Calculated properties

Formula & Symmetry & Theory & DOS at the Fermi level [per eV per atom] \\
\hline
intermetallic TiRhZn6 & No. 187 & r2SCAN & 0.38 \\
intermetallic ScPd3In2 & No. 123 & r2SCAN & 0.42 \\
strontium palladium phosphide SrPd5P2 & No. 71 & r2SCAN & 0.66 \\
intermetallic YNi3Cu2 & No. 191 & r2SCAN & 0.65 \\
Sc3TiCo8 & R3m & r2SCAN & 0.97 \\
MgAu3In & P21/m & r2SCAN & 0.30 \\
YSc2AgN & P4/mmm & r2SCAN & 0.63 \\
intermetallic CaMg2Au2Ga2 & No. 166 & r2SCAN & 0.36 \\